Simulation summary

Formula & Symmetry & Case & Theory & Surface energy of the lowest termination of (100) at the Tc-rich limit [J/m²] \\
\hline
C14 Laves phase ScTc2 & P63/mmc & face: (1 0 0), rich: Tc & r2SCAN meta-GGA & 2.01 \\